Computed values

anatase TiO2/ZrO2 (001) superlattice, 1 and 1 cation planes in turn, stress-free, space group C2, the ideal anatase cell's axes a ≤ b, single domain at 0 K and fixed strain by LDA (remark: the same calculation in r2SCAN+rVV10 missed its lab check; the cell is polar, so this may be a frozen ferroelectric's response) → smallest principal static dielectric constant εs,min 15.0, median eigenvalue of the static permittivity tensor εs 29.9, maximum principal static relative permittivity 82.4
perovskite CaTiO3:Y,Al (6 Y_Ca + 6 Al_Ti per 8 f.u.), one quasi-random cell, stress-free, space group Pm, pseudocubic axes a ≤ b ≤ c, single domain at 0 K and fixed strain by r²SCAN+rVV10 with PBEsol's Born charges and ε∞ (remark: this method missed its lab check; the perovskite cell's tilts and polarity may come from its cation order; r2SCAN+rVV10 overestimates undoped CaTiO3's permittivity) → smallest principal static dielectric constant εs,min 19.4, median eigenvalue of the static permittivity tensor εs 21.3, maximum principal static relative permittivity 24.2
B1 MgO with 2 substitutional Be on the Mg sublattice per 16-formula-unit supercell, one quasi-random cell, (111) film at 0% biaxial strain, space group Cm, pseudocubic axes a ≤ b ≤ c, single domain at 0 K and fixed strain by GGA-PBEsol (remark: the same calculation in r2SCAN+rVV10 missed its lab check; r2SCAN+rVV10 misses the rise in permittivity seen in real (Be,Mg)O films) → smallest principal static dielectric constant εs,min 9.72, median eigenvalue of the static permittivity tensor εs 10.4, maximum principal static relative permittivity 10.9
superlattice of alternating rutile TiO2 and GeO2 layers in the (001) orientation, 3 and 3 cation planes in turn, stress-free, space group Amm2, the ideal rutile cell's axes a ≤ b, single domain at 0 K and fixed strain by r²SCAN+rVV10 with PBEsol's Born charges and ε∞ (remark: this method missed its lab check; the cell is polar, so this may be a frozen ferroelectric's response; undoped rutile TiO2 comes out much too soft) → smallest principal static dielectric constant εs,min 25.4, median eigenvalue of the static permittivity tensor εs 47.1, maximum principal static relative permittivity 51.1
perovskite CaTiO3:Hf (3 Hf_Ti per 8 f.u.), single SQS cell clamped at its stress-free shape and volume, P1 space group, pseudocubic setting with a ≤ b ≤ c, one domain, T = 0 K by LDA (remark: the same calculation in r2SCAN+rVV10 missed its lab check; the cell is polar, so this may be a frozen ferroelectric's response; r2SCAN+rVV10 overestimates undoped CaTiO3's permittivity) → smallest principal static dielectric constant εs,min 47.6, median eigenvalue of the static permittivity tensor εs 76.1, maximum principal static relative permittivity 104
perovskite SrTiO3:Sc,Ta (1 Sc_Ti + 1 Ta_Ti per 8 f.u.), minimum-energy configuration among those sampled, fully optimized, P1 symmetry, a ≤ b ≤ c in pseudocubic notation, monodomain, clamped-cell response at 0 K by r²SCAN+rVV10 with PBEsol's Born charges and ε∞ (remark: this method missed its lab check; a very soft mode makes the permittivity uncertain along one axis; functionals give different space groups; the cell is polar, so this may be a frozen ferroelectric's response; omits the quantum motion that keeps real SrTiO3 non-polar) → smallest principal static dielectric constant εs,min 71.0, median eigenvalue of the static permittivity tensor εs 183, maximum principal static relative permittivity 249
Al-doped rutile TiO2 with 2 Al replacing Ti and 1 O vacancy per 16 formula units, (101) film with in-plane lattice fixed to RuO2, most favorable arrangement found, P1 symmetry, in the ideal rutile frame, one domain, fixed-cell response at 0 K by GGA-PBEsol (remark: the same calculation in r2SCAN+rVV10 missed its lab check; the rutile cell can't hold a distortion that may lower it; a very soft mode makes the permittivity uncertain normal to the film; functionals disagree over twofold along one direction; for one orientation of the dopants; the cell is polar, so this may be a frozen ferroelectric's response; undoped rutile TiO2 comes out much too soft) → smallest principal static dielectric constant εs,min 66.6, median eigenvalue of the static permittivity tensor εs 122, maximum principal static relative permittivity 780
rutile TiO2 with 2 In_Ti and 2 H_i per 8-f.u. cell, lowest arrangement found, stress-free, space group Ima2, the ideal rutile cell's axes a ≤ b, single domain at 0 K and fixed strain by r²SCAN+rVV10 with PBEsol's Born charges and ε∞ (remark: this method missed its lab check; undoped rutile TiO2 comes out much too soft) → smallest principal static dielectric constant εs,min 22.8, median eigenvalue of the static permittivity tensor εs 42.1, maximum principal static relative permittivity 60.3